{"compound": "OH-terminated α-cristobalite SiO2(101) bearing 4.9 single Si–OH groups per square nanometer", "system": "surface O atom (bonded to Si, and to Hf of the adsorbate; 0.4 Å below the adsorbate-free surface's top heavy atom) beside the adsorbed product of the step Hf-O-H* + HfCl4 → Hf-O-HfCl3* + HCl (earlier: HfCl4 binds at O-H and loses Cl as HCl, then H2O replaces the grafted group's Cl with OH, releasing HCl (three times)), adsorbate coverage of 0.61 per nm²", "method": "r²SCAN on r²SCAN+rVV10 geometries", "remark": "the product may have lower forms", "O Bader charge (ground state) [e]": -1.44, "final-state Bader charge of O, including the core-hole charge [e]": -0.82}
{"compound": "amorphous HfO2 with 6.7 OH per nm²", "system": "surface O atom (bonded to H and Hf, and to C of the adsorbate; donating an H bond to O; 0.4 Å below the adsorbate-free surface's top heavy atom) beside intact adsorbed MeCHO, coverage 0.84 per nm²", "method": "r²SCAN on r²SCAN+rVV10 geometries", "remark": "one small patch, and a learned potential made the glass; a bond of the surface opens", "O Bader charge (ground state) [e]": -1.23, "final-state Bader charge of O, including the core-hole charge [e]": -0.74}
{"compound": "bixbyite In2O3", "space_group": "Ia-3", "system": "substitutional Zn impurity at the In site, charge -1, on the In site with 6 O at 2.18 Å, atom: O with 3 In at 2.11 to 2.20 Å and 1 Zn at 2.17 Å, 2.2 Å from the defect", "method": "r2SCAN meta-GGA", "net Bader charge on O in the ground state [e]": -1.28, "Bader charge difference Δq of O (defective minus pristine crystal) [e]": 0.01}
{"compound": "monoclinic ZrO2", "space_group": "P2_1/c", "system": "substitutional Ge impurity at the Zr site neighboring a substitutional C impurity at the O site, -2 charge state, on the oxygen site with 4 zirconium neighbors between 2.15 and 2.27 Å", "method": "r2SCAN meta-GGA", "net Bader charge of one oxygen atom located 2.2 Å from the centre of the defect [e]": -1.32, "net Bader charge of one oxygen atom located 2.4 Å from the centre of the defect [e]": -1.32, "mean QTAIM charge q(O) of 2 atoms 2.6 Å from the centre of the defect [e]": -1.31, "net Bader charge of one oxygen atom located 2.8 Å from the centre of the defect [e]": -1.30, "net Bader charge of one zirconium atom located 2.8 Å from the centre of the defect [e]": 2.54, "mean QTAIM charge q(Zr) of 2 atoms 2.9 Å from the centre of the defect [e]": 2.55}
{"compound": "InGaZnO4", "space_group": "P2/m", "system": "substitutional Li impurity at the Zn site neighboring a substitutional Al impurity at the Ga site, host with row-type Ga–Zn order, defect in charge state q = -1", "method": "r2SCAN meta-GGA", "net Bader charge of one oxygen atom located 2.8 Å from the centre of the defect [e]": -1.32, "net Bader charge of one gallium atom located 2.8 Å from the centre of the defect [e]": 1.93, "Bader charge of one O atom 3.3 Å from the defect center (lower value of the 2 types at that distance) [e]": -1.40, "q_Bader(O) for one atom 3.3 Å from the defect center (higher of 2 distinct values at this distance) [e]": -1.29, "net Bader charge of one zinc atom located 4.3 Å from the centre of the defect [e]": 1.33, "net Bader charge of one gallium atom located 4.3 Å from the centre of the defect [e]": 1.93}
{"compound": "clean (100)-oriented TiN surface", "system": "O atom (bonded to C; one of 2 alike) of intact adsorbed CoCp(CO)2, adsorbate coverage of 0.86 per nm²", "method": "r²SCAN on r²SCAN+rVV10 geometries", "remark": "partly dissociated, with a bond stretched by over 18%", "O Bader charge (ground state) [e]": -1.19, "final-state Bader charge of O, including the core-hole charge [e]": -0.76, "gain in QTAIM electron population of the adsorbate due to the core hole (exaggerates the charge transfer)": 0.79, "max–min spread in initial-state O 1s chemical shifts among like atoms [eV]": 0.14}
{"compound": "hydroxyl-terminated α-Al2O3(0001) at a bridging OH coverage of 15.3 nm⁻²", "system": "surface O atom (bonded to 2 Al, and to Ru of the adsorbate; accepting an H bond from O; 0.1 Å below the adsorbate-free surface's top heavy atom) beside the adsorbed product of the step O-H* + Ru(EtCp)2 → O-Ru(EtCp)* + EtCpH, adsorbate coverage of 0.73 per nm²", "method": "r²SCAN on r²SCAN+rVV10 geometries", "remark": "the product may have lower forms", "O Bader charge (ground state) [e]": -1.46, "final-state Bader charge of O, including the core-hole charge [e]": -0.87}
{"compound": "zincite (ZnO)", "system": "vacancy on the Zn sublattice neighboring a substitutional F impurity at the O site, charge -1, atom: O with 3 Zn at 1.88 to 1.89 Å, 2.1 Å from the defect", "method": "r2SCAN meta-GGA", "net Bader charge on O in the ground state [e]": -1.24, "Bader charge difference Δq of O (defective minus pristine crystal) [e]": 0.03}
{"compound": "hydroxylated MgO(111), with 13.1 bridging OH per nm²", "system": "O atom (in C2F3O2; bonded to C; accepting 2 H bonds from O) of the adsorbed product of the step OH* + CF3COOH → O2CCF3* + H2O, coverage 1.09 per nm²", "method": "r²SCAN on r²SCAN+rVV10 geometries", "remark": "the product may have lower forms", "O Bader charge (ground state) [e]": -1.19}
{"compound": "W(110)–amorphous Al2O3–W(110) junction with O added at an areal density of 6.2 nm⁻²", "system": "O atom (bonded to 1 Al at 1.80 Å and 2 W at 2.04 to 2.05 Å; 1.7 Å into the amorphous Al2O3 from the electrode's outer plane) in a stack", "method": "r2SCAN meta-GGA", "remark": "one small model of the interface; the stack has a lower, rebuilt form", "O Bader charge (ground state) [e]": -1.37, "electron gain on the core-hole atom in bands within about 1 eV of the Fermi level": -0.01}
{"compound": "bare r-TiO2(110) (rutile phase)", "system": "surface O atom (bonded to 3 Ti, and to Mo of the adsorbate; 1.3 Å below the adsorbate-free surface's top heavy atom) beside the adsorbed product of the step MoO2Cl2 → MoO2Cl* + Cl*, adsorbate coverage of 0.87 per nm²", "method": "r²SCAN on r²SCAN+rVV10 geometries", "remark": "the product may have lower forms", "O Bader charge (ground state) [e]": -1.23, "final-state Bader charge of O, including the core-hole charge [e]": -0.80}
{"compound": "beta-Ga2O3", "space_group": "C2/m", "system": "O interstitial neighboring a substitutional Ge impurity at the Ga site, charge -1, on the Ga site with 4 O at 1.84 to 1.87 Å, atom: O with 1 Ge at 1.81 Å, 2 Ga at 1.92 to 2.04 Å and 2 O at 2.30 to 2.33 Å, part of the defect", "method": "r2SCAN meta-GGA", "net Bader charge on O in the ground state [e]": -1.31}
{"compound": "(0001)-oriented 4H-SiC with all top-layer Si atoms capped 1:1 by H", "system": "O atom (in HO2; bonded to H and O) of reacted O3 (split into OH (with H from the slab, on Si) and HO2 (with H from the slab, on Si)), adsorbate coverage of 1.02 per nm²", "method": "r²SCAN on r²SCAN+rVV10 geometries", "remark": "other products may be lower; less sure, as electrons probably drifted into a level that the hole pulls down", "final-state Bader charge of O, including the core-hole charge [e]": -0.43, "gain in QTAIM electron population of the adsorbate due to the core hole (exaggerates the charge transfer)": 0.39}
{"compound": "Ru(0001)-(2×2) with 0.25 ML of O in hcp sites", "system": "O atom (bonded to N) of intact adsorbed NO, adsorbate coverage of 0.99 per nm²", "method": "r²SCAN on r²SCAN+rVV10 geometries", "O Bader charge (ground state) [e]": -0.45, "final-state Bader charge of O, including the core-hole charge [e]": -0.43, "gain in QTAIM electron population of the adsorbate due to the core hole (exaggerates the charge transfer)": 1.01}
{"compound": "Ir(111), with a quarter layer of O in fcc hollows (2×2)", "system": "O atom (in C10H10Co2O4; bonded to C; O-C 1.18 Å; one of 2 alike) of reacted dicobalt hexacarbonyl tert-butylacetylene (split into C10H10Co2O4 (on Ir), CO (on Ir and O) and CO2 (with O from the slab, with no bond to the surface)), coverage 0.98 per nm²", "method": "r²SCAN on r²SCAN+rVV10 geometries", "remark": "other products may be lower", "O Bader charge (ground state) [e]": -1.11, "final-state Bader charge of O, including the core-hole charge [e]": -0.74, "gain in QTAIM electron population of the adsorbate due to the core hole (exaggerates the charge transfer)": 0.91, "max–min spread in initial-state O 1s chemical shifts among like atoms [eV]": 0.27}
{"compound": "hydroxylated cubic bixbyite Y2O3(111) (3.1 bridging OH/nm²)", "system": "surface O atom (bonded to 2 Y, and to Hf of the adsorbate; 0.3 Å above the adsorbate-free surface's top heavy atom) beside the adsorbed product of the step O-H* + HfCl4 → O-HfCl3* + HCl, adsorbate coverage of 0.52 per nm²", "method": "r²SCAN on r²SCAN+rVV10 geometries", "remark": "the product may have lower forms", "O Bader charge (ground state) [e]": -1.29, "final-state Bader charge of O, including the core-hole charge [e]": -0.78}